According to DFT-r2SCAN, Hf5Au4In3 (P-43m, cubic) has a maximum local moment m_max of 0.28 μ_B, a J_s of 0.04 T and an absolute spin polarisation at the Fermi level of 85 %.
According to r2SCAN+U, CuHgO2 (I41/a, tetragonal) has a bulk modulus B of 88 GPa.
According to r2SCAN+rVV10, W3RhP2 (I-4m2, tetragonal) has an atomic volume of 14.6 A^3/atom.
According to HSE06+D3, BiNiO2F (Cm) has an E_form of -1.60 eV/atom.
At the DFT-r2SCAN level, a Ni4GeAs(110) slab (Pnma, orthorhombic) (no spin) shows a surface energy of 1.11 J/m^2.
At the DFT-r2SCAN level, Ti4Mn4Al (P3m1, trigonal) shows a bulk modulus B of 80 GPa.
According to r2SCAN+rVV10, BaMg5Bi4 (P-3m1, trigonal) has an E_form of -0.54 eV/atom.
According to DFT-r2SCAN, a ruthenium dioxide(221) slab (Pa-3, cubic) has a surface energy of 1.71 J/m^2.
At the DFT-r2SCAN level, Al3O5 (P-1, triclinic) shows a mass density of 3.47 g cm⁻³, an energy above the convex hull of competing phases of 67 meV/atom and an atomisation energy per atom of 6.16 eV/atom.
According to DFT-HSE06, CuBSeS (Cc, monoclinic) has a calculated E_gap of 2.37 eV.
At the DFT-r2SCAN level, FeIn2Si (P21/m, monoclinic) shows an atomic volume of 18.5 A^3/atom.
According to DFT-HSE06, Bi2FeMoO7 (P41, tetragonal) has a calculated E_gap of 0.98 eV.
According to DFT-r2SCAN, ScGaO (P2/c) (no spin) has a mass density of 5.10 g cm⁻³, an atomisation energy per atom of 5.52 eV/atom and a DOS at E_F of 0.143 per eV per atom.
According to DFT-r2SCAN, FeNbTe2 (Pmna, orthorhombic) has an E_form of -0.35 eV/atom.
At the r2SCAN+rVV10 level, CsIn4Bi3 (P-3m1, trigonal) shows an atomic volume of 39.0 A^3/atom.
At the DFT-r2SCAN level, SrZnS2 (Pnma, orthorhombic) shows a net magnetic moment μ of 0.00 μ_B/atom.